Computed values

| Formula | Symmetry | Case | Theory | Remark | Result |
|---|---|---|---|---|---|
| VRh | Cmmm | - | GGA-PBEsol | - | lowest Γ-point phonon frequency excluding acoustic modes (imaginary reported as negative) 140.1 cm-1 |
| NaBeN | P63/mmc | - | MACE-MPA-0 (machine-learned potential) | - | lowest Γ-point phonon frequency excluding acoustic modes (imaginary reported as negative) 128.2 cm-1 |
| H$_{3}$SBr | R3m | -3% [1-100] uniaxial strain | r2SCAN+D3(BJ) | doubtful: it relaxed to a cell whose proportions differ from the given one's by over 8% | lowest Γ-point phonon frequency excluding acoustic modes (imaginary reported as negative) 116.4 cm-1 |
| TiNbMoZn | P4mm | -3% [001] uniaxial strain | PET-OMat-S (machine-learned potential) | - | lowest Γ-point phonon frequency excluding acoustic modes (imaginary reported as negative) 139.4 cm-1 |
| CaPt$_{2}$Sn | P4/mmm | - | GGA-PBEsol | - | lowest Γ-point phonon frequency excluding acoustic modes (imaginary reported as negative) 53.76 cm-1 |
| CaIn$_{2}$SnO$_{6}$ | R3 | pressurized to 3 GPa | HSE06 hybrid DFT | - | lowest Γ-point phonon frequency excluding acoustic modes (imaginary reported as negative) 138.4 cm-1 |
| Rb$_{2}$Pt | Fm-3m | - | GGA-PBEsol | - | lowest Γ-point phonon frequency excluding acoustic modes (imaginary reported as negative) 68.60 cm-1; average ε$_{∞}$ 4.921; directionally averaged long-wavelength refractive index 2.218; birefringence (n$_{e}$ − n$_{o}$) 0.000 |
| CsLiPdF6 | P312 | - | GGA-PBEsol | - | lowest Γ-point phonon frequency excluding acoustic modes (imaginary reported as negative) 48.15 cm-1 |
| Li5Ag3 | Cmmm | - | r2SCAN meta-GGA | - | lowest Γ-point phonon frequency excluding acoustic modes (imaginary reported as negative) 34.22 cm-1 |
| Hf$_{2}$TiInC | P4/mmm | - | PET-OMat-S (machine-learned potential) | - | lowest Γ-point phonon frequency excluding acoustic modes (imaginary reported as negative) 122.5 cm-1 |
| ScPtNiGa | P-6m2 | - | GGA-PBEsol | - | lowest Γ-point phonon frequency excluding acoustic modes (imaginary reported as negative) 70.51 cm-1; ab-plane electron-phonon resistivity at 300 K 23.77 μΩ·cm; phonon-limited resistivity along the c axis at 300 K 45.41 μΩ·cm; electron-phonon coupling constant λ 0.487; mean free path of electrons at 300 K 4.626 nm |
| Ga$_{2}$B$_{4}$As$_{3}$Sb$_{3}$ | P3m1 | (0001) plane strained biaxially by +2% | PET-OMat-S (machine-learned potential) | - | lowest Γ-point phonon frequency excluding acoustic modes (imaginary reported as negative) 44.87 cm-1 |
| InGa$_{2}$Al$_{2}$As$_{5}$ | I-4m2 | +1.5% [110] uniaxial strain | GGA-PBEsol | - | lowest Γ-point phonon frequency excluding acoustic modes (imaginary reported as negative) 49.34 cm-1 |
| Sr$_{2}$Au$_{3}$Sn | R-3m | - | PET-OMat-S (machine-learned potential) | - | lowest Γ-point phonon frequency excluding acoustic modes (imaginary reported as negative) 17.50 cm-1 |
| Ni$_{3}$Cu$_{2}$Ge | Cmmm | - | HSE06 hybrid DFT | - | lowest Γ-point phonon frequency excluding acoustic modes (imaginary reported as negative) 122.0 cm-1 |
| NbVRu | I4mm | - | PET-MAD-S 1.6 (machine-learned potential) | - | lowest Γ-point phonon frequency excluding acoustic modes (imaginary reported as negative) 169.1 cm-1 |
| Sr$_{2}$Sc | I4/mmm | - | rSCAN | - | lowest Γ-point phonon frequency excluding acoustic modes (imaginary reported as negative) 79.35 cm-1 |
| PtZn$_{3}$ | P6$_{3}$/mmc | - | HSE06 hybrid DFT | - | lowest Γ-point phonon frequency excluding acoustic modes (imaginary reported as negative) 69.39 cm-1 |
| InYScAl | F-43m | - | SevenNet-0 (machine-learned potential) | - | lowest Γ-point phonon frequency excluding acoustic modes (imaginary reported as negative) 102.6 cm-1 |
| Rh2O3(II)-type Ga$_{2}$O$_{3}$ | - | -2% [001] uniaxial strain | HSE06 hybrid DFT | - | lowest Γ-point phonon frequency excluding acoustic modes (imaginary reported as negative) 137.3 cm-1 |
| Lu$_{2}$Hf$_{2}$O$_{5}$Se$_{2}$ | I4/mmm | same cell size and shape as La$_{2}$Hf$_{2}$O$_{5}$Se$_{2}$ | r2SCAN meta-GGA | - | lowest Γ-point phonon frequency excluding acoustic modes (imaginary reported as negative) 37.12 cm-1; average ε$_{∞}$ 5.199; directionally averaged long-wavelength refractive index 2.280; birefringence (n$_{e}$ − n$_{o}$) -0.080 |
| ThSe$_{2}$Cl$_{2}$ | C2/m | - | r2SCAN+D3(BJ) | - | lowest Γ-point phonon frequency excluding acoustic modes (imaginary reported as negative) 32.17 cm-1 |
| Zr$_{2}$Nb$_{2}$CN | P2/m | - | SevenNet-0 (machine-learned potential) | - | lowest Γ-point phonon frequency excluding acoustic modes (imaginary reported as negative) 128.3 cm-1 |
| Ba$_{2}$MgCd$_{3}$Ge$_{4}$ | C222 | (001) plane strained biaxially by +0.5% | PET-OMAD-S (machine-learned potential) | - | lowest Γ-point phonon frequency excluding acoustic modes (imaginary reported as negative) 35.03 cm-1 |